Formula & Case & Theory & Remark & Result \\
\hline
gas-phase dissociative electron attachment e⁻ + Bi(OMe)3 → Bi(OMe)2⁻ + OCH3 & - & CCSD(T)//ωB97X-D3(BJ) & not checked against measurements & thermodynamic energy threshold E$_{thr}$ at 0 K 1.33 eV \\
amorphous Ga-Zn oxide (Ga:Zn = 1:2) & Ga atom (bonded to 4 O; 2.80 Å from the defect) at interstitial H (charge +1; as a hydroxyl; nearest metals Zn at 2.3 Å, Ga at 2.4 Å, Ga at 2.8 Å, Zn at 3.0 Å and Zn at 3.1 Å) & LAK on r²SCAN geometries & such values missed their lab check; a learned potential made the glass; includes a lasting rearrangement of the glass & ⁷¹Ga quadrupolar coupling constant C_Q 7.3 MHz \\